At the r²SCAN level, Lu₁₁Y₅O₂₄ (P1) shows an energy separation ΔE to the next valence band of 0.01 eV.

According to r2SCAN+U, CoV₂F₉ (C2) has a net spin moment of 0.50 μ_B/atom.

At the r²SCAN level, Pt₃Cu₂ (P3̄m1) shows an absorptive part of the interband relative permittivity at 3 eV of 11 and an absorptive part of the interband relative permittivity at 5 eV of 5.0.

At the r2SCAN+rVV10 level, Bi2Cu2InO4S2 (I4/mmm) shows a density of electronic states at εF of 0.23 per eV per atom.